Simulation summary

formula, symmetry, system, theory, computed band gap [eV]
In2SeS, "P-6m2, hexagonal", "biaxially strained by +2% in the (0001) plane, cell otherwise fixed", B3LYP, 1.28